DFT results

formula; system; functional; entropy relative to the separated reactants at 298 K and 1 bar [J/(mol K)]; Hirshfeld charge of the first reactant fragment [e]
entrance-channel complex of the gas-phase ScBr3 + SiH2I2 → ScBr2I + SiH2BrI exchange reaction; total electron spin 0; ωB97X-D3(BJ); -161.6; -0.31